Relaxed structures from a DFT study of Al on Ga's site next to Mg on Ga's site in Ga2O3 (C2/m)

They can include metastable forms and reference structures, such as a clean host or a free molecule. Learned potentials proposed many of the starting structures, and made any amorphous part.

A periodic cell (AlGa66MgO102, charge -1), relaxed in DD-r2SCAN (26.5% exact exchange):
170
Lattice="-3.3153 -4.5262 -11.2031 -1.3831 -12.0698 5.6015 -10.7797 6.0349 -5.6015" pbc="T T T"
Ga -13.393 1.514 -15.152
Ga -13.407 -1.507 -15.149
O -12.955 -4.526 -13.388
O -12.95 -1.503 -13.386
O -12.947 1.514 -13.389
Ga -10.096 -3.019 -12.856
Ga -10.093 -0.002 -12.852
O -9.111 -4.526 -12.57
O -9.111 -1.512 -12.565
Ga -13.294 -6.031 -12.235
Ga -13.295 -3.014 -12.232
Ga -13.292 0.004 -12.229
O -11.42 -6.032 -11.561
O -5.331 -4.516 -11.564
O -11.42 -3.02 -11.565
O -11.417 0.001 -11.557
O -13.459 -7.54 -10.838
O -7.372 -6.019 -10.846
O -13.46 -4.526 -10.831
O -7.376 -3.015 -10.846
O -13.459 -1.509 -10.837
Ga -11.568 -10.565 -10.17
Ga -11.584 -7.547 -10.163
Ga -5.5 -6.042 -10.169
Ga -11.582 -4.53 -10.167
Ga -5.499 -3.019 -10.169
Ga -11.59 -1.509 -10.157
Ga -11.589 1.509 -10.155
O -9.696 -7.544 -9.831
O -3.599 -6.026 -9.837
O -9.686 -4.532 -9.844
O -9.689 -1.512 -9.845
O -9.688 1.509 -9.844
Ga -8.69 -9.05 -9.563
Ga -8.698 -6.041 -9.561
Ga -8.707 -3.021 -9.556
Ga -8.708 -0.002 -9.555
O -11.932 -12.067 -9.012
O -11.924 -9.058 -9.012
O -5.826 -7.538 -9.005
O -11.931 -6.037 -9.01
O -5.838 -4.525 -9.016
O -11.905 -3.028 -9.021
O -5.842 -1.509 -9.015
O -11.915 -0.002 -9.006
O -11.902 3.029 -9.019
O -8.261 -12.077 -7.793
O -8.261 -9.053 -7.789
O -8.255 -6.036 -7.795
O -8.25 -3.02 -7.794
O -8.258 -0.005 -7.792
Ga -11.471 -9.053 -7.251
Ga -5.39 -4.524 -7.252
Ga -5.397 -1.506 -7.25
Ga -11.476 3.018 -7.251
Ga -5.384 -13.579 -7.248
Ga -5.394 -10.562 -7.247
Ga -5.384 -7.542 -7.245
Ga -11.471 -6.034 -7.249
Ga -11.498 -3.02 -7.249
Ga -11.492 -0.002 -7.228
O -10.491 -10.564 -6.962
O -4.406 -9.055 -6.966
O -10.488 -7.544 -6.962
O -4.404 -6.03 -6.96
O -10.49 -4.524 -6.966
O -4.406 -3.013 -6.972
O -10.496 -1.518 -6.97
O -10.489 1.509 -6.971
O -10.483 4.529 -6.97
O -4.407 -12.069 -6.949
Ga -8.594 -13.581 -6.643
Ga -8.594 -10.566 -6.648
Ga -8.589 -7.545 -6.641
Ga -8.593 -4.529 -6.641
Ga -2.511 -3.011 -6.634
Ga -8.606 -1.513 -6.641
Ga -8.598 1.506 -6.641
O -6.716 -13.578 -5.959
O -6.726 -10.568 -5.959
O -12.799 -9.047 -5.962
O -6.72 -7.542 -5.962
O -12.801 -6.036 -5.961
O -6.72 -4.528 -5.966
O -6.728 -1.507 -5.965
O -6.721 1.507 -5.964
O -8.76 -12.073 -5.241
O -8.761 -9.057 -5.244
O -8.753 -6.038 -5.245
O -2.675 -4.521 -5.246
O -8.763 -3.018 -5.246
O -2.679 -1.504 -5.239
O -8.768 -0.002 -5.244
O -8.765 3.014 -5.241
Ga -6.885 -12.067 -4.56
Ga -6.887 -9.056 -4.563
Ga -12.964 -7.536 -4.567
Ga -6.873 -6.042 -4.551
Ga -6.889 -3.019 -4.567
Ga -6.89 0 -4.567
Ga -6.892 3.017 -4.564
O -5 -9.058 -4.268
O -4.998 -3.015 -4.261
O -4.985 -15.082 -4.235
O -4.989 -12.06 -4.223
O -11.065 -7.539 -4.241
O -4.977 -6.044 -4.23
O -11.066 -4.53 -4.239
O -11.075 -1.518 -4.224
O -4.993 0 -4.24
O -11.074 1.513 -4.22
Ga -10.088 -9.052 -3.953
Ga -10.077 -6.034 -3.951
Ga -10.101 -0.002 -3.951
Ga -4.006 -13.57 -3.946
Ga -4.005 -10.546 -3.924
Ga -3.997 -7.563 -3.911
Ga -4.001 -4.521 -3.937
Ga -10.087 -3.019 -3.948
Ga -4.011 -1.514 -3.947
O -7.226 -10.561 -3.402
O -7.233 -7.559 -3.412
O -7.241 -4.522 -3.423
O -7.232 -1.507 -3.415
O -7.24 1.506 -3.414
O -3.553 -13.568 -2.184
O -3.583 -10.524 -2.155
O -9.638 -9.055 -2.19
O -3.526 -7.683 -2.189
O -9.629 -6.035 -2.188
O -3.49 -4.464 -2.223
O -9.635 -3.017 -2.184
O -3.558 -1.502 -2.188
O -3.556 1.507 -2.193
Ga -6.779 -4.538 -1.655
Ga -6.775 -1.513 -1.651
Ga -6.757 -10.547 -1.64
Ga -6.755 -7.551 -1.645
O -5.794 -12.072 -1.359
O -5.836 -6.036 -1.382
O -11.865 -4.528 -1.356
O -5.799 -3.021 -1.369
O -5.751 -9.057 -1.345
Ga -3.898 -12.051 -1.035
Al -3.891 -9.037 -1.021
Ga -9.972 -7.546 -1.037
Mg -3.887 -6.056 -1.042
Ga -9.972 -4.527 -1.032
Ga -3.888 -3.048 -1.048
Ga -3.896 -0.006 -1.038
O -2.049 -9.084 -0.373
O -8.104 -7.56 -0.356
O -8.109 -4.519 -0.352
O -2.004 -2.994 -0.351
O -1.967 -6.044 -0.296
O -4.068 -10.539 0.343
O -4.054 -7.667 0.366
O -10.136 -6.036 0.359
O -4.047 -4.46 0.387
Ga -2.189 -10.55 1.029
Ga -2.205 -7.539 1.021
Ga -2.201 -4.54 1.03
O -6.392 -9.061 1.381
O -6.359 -6.043 1.369
Ga -5.386 -10.56 1.64
Ga -5.371 -7.562 1.632
O -2.526 -12.062 2.186
O -2.506 -9.058 2.196
O -2.555 -6.043 2.206
Ga -2.074 -12.069 3.949

A periodic cell (AlGa66MgO102, charge -1), relaxed in r2SCAN:
170
Lattice="-3.3555 -4.5596 -11.2827 -1.3864 -12.1589 5.6413 -10.8701 6.0794 -5.6413" pbc="T T T"
Ga -13.53 -1.519 -15.253
Ga -13.516 1.524 -15.257
O -13.064 -4.559 -13.483
O -13.059 -1.515 -13.48
O -13.056 1.525 -13.483
Ga -10.19 -3.042 -12.95
Ga -10.188 -0.002 -12.946
O -9.197 -4.56 -12.661
O -9.197 -1.523 -12.655
Ga -13.412 -6.076 -12.322
Ga -13.414 -3.036 -12.319
Ga -13.411 0.004 -12.316
O -11.522 -6.077 -11.64
O -5.387 -4.551 -11.644
O -11.523 -3.042 -11.644
O -11.52 0.001 -11.636
O -13.578 -7.595 -10.918
O -7.444 -6.065 -10.926
O -13.579 -4.559 -10.91
O -7.448 -3.037 -10.926
O -13.577 -1.521 -10.915
Ga -11.669 -10.643 -10.241
Ga -11.686 -7.603 -10.234
Ga -5.555 -6.087 -10.24
Ga -11.684 -4.564 -10.238
Ga -5.554 -3.041 -10.24
Ga -11.692 -1.52 -10.227
Ga -11.691 1.52 -10.225
O -9.783 -7.6 -9.899
O -3.64 -6.071 -9.905
O -9.773 -4.566 -9.912
O -9.776 -1.523 -9.912
O -9.775 1.52 -9.912
Ga -8.768 -9.117 -9.63
Ga -8.777 -6.086 -9.627
Ga -8.786 -3.043 -9.622
Ga -8.788 -0.002 -9.62
O -12.045 -12.156 -9.076
O -12.037 -9.125 -9.076
O -5.892 -7.594 -9.07
O -12.044 -6.081 -9.074
O -5.904 -4.558 -9.081
O -12.018 -3.05 -9.085
O -5.908 -1.52 -9.08
O -12.028 -0.002 -9.068
O -12.015 3.052 -9.084
O -8.325 -12.166 -7.848
O -8.325 -9.12 -7.844
O -8.32 -6.081 -7.85
O -8.315 -3.043 -7.849
O -8.322 -0.004 -7.847
Ga -5.435 -13.68 -7.302
Ga -5.446 -10.64 -7.302
Ga -11.569 -9.12 -7.305
Ga -5.436 -7.598 -7.299
Ga -11.568 -6.079 -7.303
Ga -5.44 -4.557 -7.306
Ga -11.596 -3.042 -7.302
Ga -5.448 -1.517 -7.304
Ga -11.589 -0.002 -7.28
Ga -11.574 3.04 -7.304
O -4.451 -12.158 -7.001
O -10.581 -10.642 -7.014
O -4.449 -9.122 -7.019
O -10.578 -7.599 -7.013
O -4.447 -6.074 -7.012
O -10.58 -4.557 -7.017
O -4.449 -3.035 -7.025
O -10.586 -1.53 -7.021
O -10.578 1.52 -7.023
O -10.573 4.562 -7.022
Ga -8.669 -13.682 -6.692
Ga -8.669 -10.644 -6.696
Ga -8.664 -7.601 -6.689
Ga -8.668 -4.563 -6.689
Ga -2.539 -3.034 -6.682
Ga -8.681 -1.524 -6.69
Ga -8.673 1.517 -6.689
O -6.775 -13.679 -5.999
O -6.785 -10.646 -5.999
O -12.905 -9.113 -6.002
O -6.779 -7.598 -6.002
O -12.908 -6.079 -6.001
O -6.778 -4.562 -6.006
O -6.787 -1.518 -6.005
O -6.78 1.518 -6.003
O -8.835 -12.162 -5.28
O -8.835 -9.123 -5.283
O -8.828 -6.082 -5.284
O -2.704 -4.554 -5.285
O -8.837 -3.04 -5.286
O -2.707 -1.514 -5.279
O -8.842 -0.002 -5.283
O -8.84 3.036 -5.281
Ga -6.944 -12.155 -4.591
Ga -6.946 -9.123 -4.594
Ga -13.069 -7.592 -4.599
Ga -6.93 -6.087 -4.583
Ga -6.947 -3.041 -4.599
Ga -6.949 0 -4.598
Ga -6.95 3.04 -4.595
O -5.029 -15.194 -4.263
O -5.033 -12.149 -4.251
O -5.043 -9.125 -4.298
O -11.156 -7.594 -4.269
O -5.02 -6.089 -4.258
O -11.157 -4.563 -4.268
O -5.042 -3.037 -4.289
O -11.166 -1.529 -4.252
O -5.036 0.001 -4.268
O -11.165 1.524 -4.249
Ga -4.042 -13.671 -3.972
Ga -10.171 -9.119 -3.979
Ga -10.159 -6.078 -3.977
Ga -4.037 -4.554 -3.96
Ga -10.17 -3.041 -3.974
Ga -4.047 -1.524 -3.974
Ga -10.183 -0.002 -3.977
Ga -4.041 -10.624 -3.949
Ga -4.032 -7.62 -3.934
O -7.295 -10.639 -3.426
O -7.301 -7.615 -3.436
O -7.309 -4.556 -3.448
O -7.301 -1.518 -3.439
O -7.309 1.517 -3.438
O -3.575 -13.669 -2.199
O -3.609 -10.599 -2.169
O -9.706 -9.122 -2.205
O -3.555 -7.738 -2.2
O -9.697 -6.079 -2.203
O -3.515 -4.502 -2.236
O -9.703 -3.04 -2.199
O -3.58 -1.513 -2.204
O -3.577 1.518 -2.209
Ga -6.81 -10.624 -1.654
Ga -6.809 -7.606 -1.659
Ga -6.834 -4.574 -1.669
Ga -6.829 -1.526 -1.665
O -5.841 -12.16 -1.37
O -5.795 -9.122 -1.356
O -5.88 -6.081 -1.392
O -11.959 -4.562 -1.368
O -5.846 -3.044 -1.381
Ga -3.92 -3.071 -1.058
Ga -3.93 -12.14 -1.045
Al -3.924 -9.104 -1.029
Ga -10.05 -7.601 -1.045
Mg -3.919 -6.102 -1.05
Ga -10.05 -4.561 -1.04
Ga -3.928 -0.006 -1.047
O -2.068 -9.149 -0.376
O -8.166 -7.616 -0.356
O -8.171 -4.553 -0.352
O -2.02 -3.019 -0.352
O -1.985 -6.089 -0.299
O -4.1 -10.611 0.34
O -4.086 -7.722 0.363
O -10.214 -6.081 0.36
O -4.078 -4.499 0.385
Ga -2.204 -10.628 1.037
Ga -2.221 -7.595 1.029
Ga -2.216 -4.573 1.038
O -6.439 -9.127 1.393
O -6.405 -6.087 1.382
Ga -5.408 -7.617 1.645
Ga -5.425 -10.637 1.654
O -2.553 -12.151 2.2
O -2.531 -9.125 2.211
O -2.581 -6.088 2.22
Ga -2.085 -12.158 3.974

A periodic cell (AlGa66MgO102, charge +1, net moment 2 μB), relaxed in HSEsol:
170
Lattice="-3.3306 -4.5281 -11.1936 -1.3762 -12.0749 5.5968 -10.7897 6.0374 -5.5968" pbc="T T T"
Ga -13.428 1.509 -15.146
O -12.953 -4.533 -13.401
O -12.954 -1.509 -13.397
O -12.962 1.504 -13.382
Ga -10.097 -3.021 -12.839
Ga -10.109 0.001 -12.841
O -9.124 -1.507 -12.551
O -9.124 -4.534 -12.545
Ga -13.304 -6.048 -12.259
Ga -13.293 -3.022 -12.278
Ga -13.304 -0.001 -12.249
O -11.441 -6.034 -11.543
O -5.351 -4.527 -11.543
O -11.434 -3.02 -11.542
O -11.44 -0.007 -11.544
O -13.465 -4.521 -10.878
O -13.467 -1.519 -10.863
O -13.477 -7.542 -10.837
O -7.393 -6.035 -10.829
O -7.391 -3.018 -10.834
Ga -11.612 -10.558 -10.153
Ga -11.614 -7.539 -10.157
Ga -11.599 -4.52 -10.157
Ga -5.515 -3.018 -10.154
Ga -11.597 -1.519 -10.158
Ga -11.614 1.495 -10.151
Ga -5.518 -6.027 -10.148
O -9.722 -7.527 -9.818
O -3.623 -6.038 -9.829
O -9.716 -4.518 -9.815
O -9.715 -1.516 -9.816
O -9.723 1.496 -9.82
Ga -8.741 -9.039 -9.531
Ga -8.721 -6.026 -9.539
Ga -8.71 -3.016 -9.539
Ga -8.722 -0.005 -9.542
O -11.94 -12.075 -9.008
O -11.965 -9.043 -9.005
O -5.87 -7.542 -9.005
O -11.994 -6.011 -8.996
O -5.859 -4.524 -8.997
O -12.009 -3.018 -8.976
O -5.864 -1.508 -9.007
O -11.992 -0.028 -8.996
O -11.959 2.998 -8.99
O -8.261 -12.065 -7.786
O -8.255 -9.051 -7.781
O -8.251 -6.036 -7.781
O -8.248 -3.015 -7.781
O -8.243 0.004 -7.786
Ga -5.408 -10.561 -7.261
Ga -11.499 -9.055 -7.243
Ga -5.41 -7.547 -7.249
Ga -11.473 -6.039 -7.245
Ga -5.399 -4.528 -7.235
Ga -11.455 -3.012 -7.221
Ga -5.394 -1.502 -7.25
Ga -11.48 0.007 -7.244
Ga -11.485 3.017 -7.232
O -4.418 -12.068 -6.96
O -10.508 -10.56 -6.957
O -10.503 -7.55 -6.966
O -4.415 -6.044 -6.952
O -10.486 -4.531 -6.967
O -10.483 -1.495 -6.964
O -10.496 1.509 -6.956
O -10.499 4.525 -6.955
O -4.415 -9.054 -6.943
O -4.417 -3.016 -6.945
Ga -8.604 -13.58 -6.641
Ga -8.612 -10.562 -6.636
Ga -8.608 -7.543 -6.635
Ga -8.594 -4.524 -6.635
Ga -2.525 -3.043 -6.625
Ga -8.585 -1.504 -6.634
Ga -8.596 1.511 -6.635
O -6.735 -13.581 -5.958
O -6.727 -10.56 -5.956
O -12.823 -6.025 -5.977
O -6.714 -1.505 -5.95
O -12.821 -9.06 -5.941
O -6.731 -7.55 -5.947
O -6.731 -4.527 -5.945
O -6.726 1.512 -5.95
O -8.78 -12.075 -5.247
O -8.783 -9.058 -5.243
O -8.778 -6.038 -5.244
O -2.694 -4.542 -5.225
O -8.762 -3.015 -5.241
O -2.69 -1.54 -5.206
O -8.759 0.003 -5.245
O -8.757 3.021 -5.248
Ga -6.916 -12.082 -4.572
Ga -6.932 -9.05 -4.558
Ga -6.919 -6.027 -4.562
Ga -6.893 0.001 -4.554
Ga -6.878 3.024 -4.561
Ga -12.974 -7.568 -4.531
Ga -6.893 -3.021 -4.55
O -4.996 -15.091 -4.228
O -5.012 -12.092 -4.243
O -5.011 -9.045 -4.216
O -11.085 -7.555 -4.242
O -5.017 -6.015 -4.247
O -11.084 -4.53 -4.241
O -4.998 -3.03 -4.209
O -11.084 -1.506 -4.245
O -4.999 -0.005 -4.241
O -11.078 1.512 -4.246
Ga -4.058 -10.576 -4.112
Ga -4.051 -7.52 -4.082
Ga -10.1 -3.019 -3.959
Ga -10.095 -0.002 -3.966
Ga -10.088 3.022 -3.966
Ga -4.003 -13.591 -3.93
Ga -10.11 -9.068 -3.947
Ga -10.105 -6.041 -3.948
Ga -4.003 -4.528 -3.904
Ga -4.033 -1.515 -3.922
O -7.251 -10.572 -3.428
O -7.245 -7.532 -3.413
O -7.236 -4.533 -3.396
O -7.235 -1.511 -3.404
O -7.221 1.516 -3.408
O -3.606 -10.605 -2.267
O -3.568 -13.59 -2.161
O -9.629 -9.059 -2.192
O -3.64 -7.392 -2.224
O -9.641 -6.041 -2.19
O -9.636 -3.024 -2.196
O -3.546 -1.505 -2.174
O -3.558 1.509 -2.182
O -3.593 -4.558 -2.13
Ga -6.802 -10.551 -1.664
Ga -6.781 -7.551 -1.651
Ga -6.753 -4.548 -1.642
Ga -6.779 -1.516 -1.642
O -5.774 -12.05 -1.393
O -5.798 -9.059 -1.437
O -5.721 -6.063 -1.367
O -11.878 -4.52 -1.366
O -5.794 -3.023 -1.345
Ga -9.976 -7.549 -1.041
Ga -9.979 -4.532 -1.044
Ga -3.899 -3.004 -1.03
Ga -3.896 0.006 -1.026
Ga -3.924 -12.156 -0.923
Mg -3.937 -9.03 -0.88
Al -3.916 -5.94 -0.911
O -1.999 -9.043 -0.355
O -8.1 -7.537 -0.358
O -2.073 -6.042 -0.414
O -8.097 -4.534 -0.362
O -2.029 -3.026 -0.346
O -4.059 -10.646 0.375
O -4.067 -7.402 0.357
O -10.146 -6.035 0.353
O -4.076 -4.539 0.366
Ga -2.187 -10.563 1.032
Ga -2.19 -7.543 1.018
Ga -2.182 -4.51 1.045
O -6.342 -9.045 1.331
O -6.392 -6.016 1.361
Ga -5.387 -7.515 1.646
Ga -5.39 -10.573 1.655
O -2.512 -12.083 2.187
O -2.556 -9.047 2.175
O -2.505 -6.024 2.17
Ga -2.077 -9.05 3.938
Ga -2.066 -12.073 3.953

A periodic cell (AlGa66MgO102, net moment 1 μB), relaxed in HSEsol:
170
Lattice="-3.3306 -4.5281 -11.1936 -1.3762 -12.0749 5.5968 -10.7897 6.0374 -5.5968" pbc="T T T"
Ga -13.419 1.512 -15.147
O -12.969 -4.534 -13.382
O -12.96 -1.509 -13.387
O -12.958 1.514 -13.385
Ga -10.11 -3.021 -12.841
Ga -10.107 -0.001 -12.842
O -9.126 -1.512 -12.55
O -9.13 -4.53 -12.55
Ga -13.314 -6.04 -12.227
Ga -13.307 -3.026 -12.249
Ga -13.302 0.008 -12.248
O -11.443 -6.031 -11.545
O -5.35 -4.519 -11.545
O -11.44 -3.017 -11.545
O -11.436 -0.005 -11.543
O -13.467 -1.511 -10.859
O -13.475 -7.546 -10.837
O -7.394 -6.016 -10.835
O -13.483 -4.519 -10.824
O -7.39 -3.013 -10.834
Ga -11.586 -10.564 -10.16
Ga -11.605 -7.544 -10.154
Ga -5.517 -6.037 -10.158
Ga -11.613 -4.525 -10.155
Ga -5.513 -3.019 -10.155
Ga -11.591 -1.508 -10.158
Ga -11.615 1.502 -10.143
O -9.72 -7.535 -9.818
O -3.617 -6.032 -9.827
O -9.72 -4.519 -9.819
O -9.705 -1.512 -9.825
O -9.717 1.499 -9.828
Ga -8.717 -9.039 -9.541
Ga -8.724 -6.031 -9.549
Ga -8.715 -3.02 -9.543
Ga -8.718 -0.001 -9.544
O -11.945 -12.07 -9.006
O -11.944 -9.058 -9.007
O -5.848 -7.537 -9.002
O -11.969 -6.029 -9
O -5.855 -4.526 -9.002
O -11.984 -3.002 -8.997
O -5.857 -1.507 -9.007
O -11.973 -0.022 -8.987
O -11.936 3.02 -9.009
O -8.266 -12.079 -7.79
O -8.267 -9.052 -7.775
O -8.261 -6.037 -7.785
O -8.25 -3.021 -7.784
O -8.255 -0.001 -7.784
Ga -5.406 -10.565 -7.245
Ga -11.489 -9.056 -7.245
Ga -5.405 -7.543 -7.25
Ga -11.489 -6.036 -7.244
Ga -5.396 -4.528 -7.241
Ga -11.478 -3.023 -7.242
Ga -5.402 -1.506 -7.244
Ga -11.478 0.004 -7.221
Ga -11.492 3.019 -7.243
O -4.418 -12.072 -6.951
O -10.504 -10.566 -6.956
O -4.419 -9.054 -6.952
O -10.507 -7.545 -6.955
O -10.498 -4.53 -6.961
O -4.412 -3.015 -6.964
O -10.491 -1.517 -6.964
O -10.493 1.515 -6.965
O -10.498 4.528 -6.963
O -4.413 -6.039 -6.94
Ga -8.602 -13.582 -6.631
Ga -8.608 -10.57 -6.643
Ga -8.609 -7.544 -6.634
Ga -8.597 -4.529 -6.636
Ga -2.52 -3.02 -6.63
Ga -8.599 -1.511 -6.635
Ga -8.596 1.511 -6.638
O -6.724 -13.58 -5.954
O -6.737 -10.569 -5.952
O -12.816 -9.055 -5.951
O -6.728 -4.534 -5.953
O -6.73 -1.506 -5.953
O -6.715 1.519 -5.96
O -6.728 -7.546 -5.949
O -12.819 -6.027 -5.948
O -8.767 -12.075 -5.239
O -8.781 -9.062 -5.24
O -8.77 -6.042 -5.243
O -2.685 -4.532 -5.244
O -8.766 -3.02 -5.245
O -2.687 -1.505 -5.237
O -8.766 0.005 -5.244
O -8.77 3.014 -5.243
Ga -6.888 -12.074 -4.558
Ga -6.921 -9.066 -4.566
Ga -12.979 -7.55 -4.557
Ga -6.905 -6.037 -4.551
Ga -6.894 -3.018 -4.559
Ga -6.895 0 -4.559
Ga -6.902 3.019 -4.556
O -5.018 -9.077 -4.251
O -5.002 -3.015 -4.253
O -4.992 -15.091 -4.236
O -4.991 -12.068 -4.216
O -11.085 -7.546 -4.238
O -4.998 -6.03 -4.214
O -11.076 -4.529 -4.248
O -11.079 -1.521 -4.234
O -5 0 -4.234
O -11.086 1.506 -4.224
Ga -4.061 -7.561 -4.086
Ga -10.103 -0.005 -3.955
Ga -10.103 3.017 -3.955
Ga -4.011 -13.583 -3.947
Ga -4.003 -10.563 -3.908
Ga -10.112 -9.061 -3.948
Ga -10.095 -6.041 -3.948
Ga -3.998 -4.51 -3.923
Ga -10.089 -3.022 -3.945
Ga -4.017 -1.512 -3.94
O -7.232 -10.565 -3.4
O -7.244 -7.564 -3.414
O -7.254 -4.524 -3.417
O -7.244 -1.508 -3.41
O -7.244 1.508 -3.409
O -3.545 -13.584 -2.185
O -9.634 -9.056 -2.192
O -3.63 -7.699 -2.232
O -9.629 -6.041 -2.19
O -3.5 -4.467 -2.205
O -9.634 -3.021 -2.183
O -3.554 -1.496 -2.182
O -3.551 1.511 -2.18
O -3.596 -10.53 -2.133
Ga -6.775 -4.544 -1.655
Ga -6.75 -10.55 -1.645
Ga -6.788 -7.551 -1.647
Ga -6.781 -1.515 -1.647
O -5.79 -12.074 -1.353
O -5.724 -9.037 -1.366
O -5.819 -6.058 -1.405
O -11.87 -4.53 -1.365
O -5.801 -3.024 -1.363
Ga -3.897 -12.086 -1.036
Ga -9.981 -7.55 -1.038
Mg -3.911 -5.986 -0.962
Ga -9.973 -4.532 -1.036
Ga -3.893 -3.029 -1.043
Ga -3.9 -0.002 -1.029
Al -3.916 -9.137 -0.912
O -2.072 -9.055 -0.413
O -8.109 -7.563 -0.353
O -8.105 -4.528 -0.353
O -1.982 -6.066 -0.323
O -2.01 -3 -0.345
O -4.062 -7.674 0.343
O -4.072 -10.544 0.365
O -10.137 -6.04 0.352
O -4.052 -4.451 0.401
Ga -2.181 -10.574 1.049
Ga -2.194 -7.54 1.018
Ga -2.198 -4.531 1.034
O -6.386 -9.061 1.362
O -6.354 -6.038 1.352
Ga -5.376 -7.559 1.632
Ga -5.403 -10.566 1.664
O -2.534 -12.076 2.19
O -2.503 -9.061 2.178
O -2.554 -6.045 2.192
Ga -2.064 -9.057 3.946
Ga -2.071 -12.075 3.953

A periodic cell (AlGa66MgO102, charge -1), relaxed in HSEsol:
170
Lattice="-3.3306 -4.5281 -11.1936 -1.3762 -12.0749 5.5968 -10.7897 6.0374 -5.5968" pbc="T T T"
Ga -13.431 -1.508 -15.135
Ga -13.417 1.514 -15.138
O -12.97 -4.528 -13.376
O -12.965 -1.504 -13.373
O -12.962 1.514 -13.376
Ga -10.114 -3.021 -12.846
Ga -10.112 -0.002 -12.842
O -9.128 -4.528 -12.559
O -9.129 -1.512 -12.554
Ga -13.312 -6.034 -12.224
Ga -13.314 -3.016 -12.221
Ga -13.311 0.004 -12.218
O -5.348 -4.519 -11.552
O -11.438 -3.021 -11.552
O -11.438 -6.035 -11.549
O -11.435 0.001 -11.545
O -13.476 -7.543 -10.832
O -7.388 -6.022 -10.84
O -13.477 -4.528 -10.824
O -7.392 -3.016 -10.839
O -13.476 -1.51 -10.83
Ga -11.584 -10.57 -10.162
Ga -11.601 -7.55 -10.154
Ga -5.515 -6.044 -10.16
Ga -11.599 -4.532 -10.159
Ga -5.514 -3.02 -10.16
Ga -11.606 -1.51 -10.148
Ga -11.605 1.51 -10.146
O -9.712 -7.547 -9.822
O -3.614 -6.029 -9.829
O -9.702 -4.534 -9.836
O -9.704 -1.512 -9.837
O -9.704 1.509 -9.836
Ga -8.705 -9.054 -9.555
Ga -8.714 -6.044 -9.552
Ga -8.723 -3.022 -9.547
Ga -8.724 -0.002 -9.546
O -11.953 -12.072 -9.005
O -11.945 -9.062 -9.006
O -5.844 -7.541 -8.998
O -11.951 -6.039 -9.003
O -5.857 -4.527 -9.009
O -11.926 -3.029 -9.015
O -5.861 -1.51 -9.009
O -11.936 -0.002 -8.999
O -11.922 3.031 -9.013
O -8.267 -12.082 -7.785
O -8.267 -9.057 -7.781
O -8.262 -6.039 -7.787
O -8.256 -3.021 -7.787
O -8.264 -0.005 -7.785
Ga -5.393 -13.585 -7.243
Ga -5.404 -10.567 -7.242
Ga -11.483 -9.057 -7.246
Ga -5.394 -7.545 -7.24
Ga -11.482 -6.037 -7.244
Ga -5.399 -4.526 -7.247
Ga -11.509 -3.021 -7.244
Ga -5.407 -1.507 -7.245
Ga -11.503 -0.002 -7.223
Ga -11.487 3.019 -7.245
O -10.502 -10.568 -6.956
O -4.415 -9.059 -6.961
O -10.499 -7.547 -6.956
O -4.413 -6.032 -6.954
O -10.501 -4.525 -6.96
O -4.415 -3.014 -6.967
O -10.507 -1.519 -6.965
O -10.5 1.509 -6.966
O -10.494 4.531 -6.965
O -4.417 -12.074 -6.943
Ga -8.604 -13.587 -6.638
Ga -8.604 -10.57 -6.642
Ga -8.6 -7.548 -6.635
Ga -8.604 -4.531 -6.635
Ga -2.52 -3.013 -6.628
Ga -8.616 -1.513 -6.636
Ga -8.608 1.506 -6.635
O -6.726 -13.584 -5.952
O -6.736 -10.573 -5.951
O -12.81 -9.05 -5.954
O -6.73 -7.545 -5.955
O -12.813 -6.037 -5.954
O -6.729 -4.531 -5.958
O -6.738 -1.508 -5.957
O -6.731 1.507 -5.956
O -8.768 -12.078 -5.239
O -8.769 -9.061 -5.241
O -8.762 -6.04 -5.243
O -2.683 -4.523 -5.244
O -8.771 -3.019 -5.244
O -2.686 -1.504 -5.237
O -8.776 -0.002 -5.242
O -8.774 3.015 -5.239
Ga -6.893 -12.072 -4.556
Ga -6.895 -9.06 -4.559
Ga -12.973 -7.539 -4.564
Ga -6.896 -3.02 -4.564
Ga -6.898 0 -4.563
Ga -6.9 3.018 -4.56
Ga -6.88 -6.045 -4.548
O -5.007 -9.062 -4.266
O -5.005 -3.017 -4.258
O -4.992 -15.089 -4.232
O -4.996 -12.065 -4.22
O -11.074 -7.542 -4.237
O -4.984 -6.046 -4.226
O -11.075 -4.532 -4.236
O -11.084 -1.518 -4.22
O -5 0 -4.236
O -11.084 1.514 -4.217
Ga -4.013 -13.576 -3.942
Ga -4.012 -10.55 -3.92
Ga -10.097 -9.056 -3.949
Ga -4.003 -7.567 -3.906
Ga -10.085 -6.037 -3.947
Ga -4.008 -4.523 -3.932
Ga -10.096 -3.021 -3.944
Ga -4.018 -1.514 -3.944
Ga -10.109 -0.002 -3.947
O -7.238 -10.566 -3.4
O -7.245 -7.562 -3.41
O -7.253 -4.524 -3.421
O -7.244 -1.508 -3.413
O -7.252 1.506 -3.412
O -3.551 -13.574 -2.181
O -3.583 -10.529 -2.152
O -9.638 -9.059 -2.187
O -3.525 -7.686 -2.185
O -9.629 -6.038 -2.185
O -3.487 -4.467 -2.219
O -9.635 -3.019 -2.181
O -3.557 -1.502 -2.185
O -3.554 1.508 -2.191
Ga -6.782 -4.541 -1.655
Ga -6.778 -1.515 -1.651
Ga -6.759 -10.552 -1.639
Ga -6.758 -7.554 -1.645
O -5.797 -12.077 -1.357
O -5.837 -6.039 -1.38
O -11.869 -4.531 -1.355
O -5.801 -3.023 -1.368
O -5.753 -9.06 -1.344
Ga -3.9 -12.057 -1.034
Al -3.894 -9.043 -1.019
Ga -9.976 -7.549 -1.036
Mg -3.888 -6.059 -1.043
Ga -9.975 -4.529 -1.031
Ga -3.89 -3.049 -1.047
Ga -3.898 -0.005 -1.037
O -2.051 -9.087 -0.371
O -8.107 -7.563 -0.353
O -1.968 -6.046 -0.294
O -8.112 -4.521 -0.349
O -2.006 -2.996 -0.348
O -4.068 -10.541 0.34
O -4.055 -7.671 0.363
O -10.138 -6.039 0.357
O -4.047 -4.463 0.384
Ga -2.188 -10.555 1.028
Ga -2.205 -7.542 1.021
Ga -2.2 -4.541 1.03
O -6.393 -9.064 1.38
O -6.359 -6.045 1.369
Ga -5.387 -10.564 1.64
Ga -5.371 -7.565 1.631
O -2.53 -12.067 2.182
O -2.508 -9.062 2.193
O -2.559 -6.045 2.202
Ga -2.068 -12.074 3.944
